Calculated properties

According to PBE, Al4NP2As (space group R3m) has a Hill shear modulus of 37.47 GPa, an E_VRH of 98.12 GPa, an elastic tensor component C11 of 126.6 GPa, an elastic tensor component C12 of 72.49 GPa, an elastic tensor component C13 of 45.99 GPa and an elastic tensor component C33 of 193.4 GPa. According to MACE-MPA-0 (machine-learned potential), cubic spinel SnCd2O4 has a Hill shear modulus of 33.86 GPa, an E_VRH of 92.37 GPa, an elastic tensor component C11 of 152.3 GPa, an elastic tensor component C12 of 93.89 GPa, an elastic tensor component C44 of 37.37 GPa and a Hill-averaged Poisson ratio of 0.364.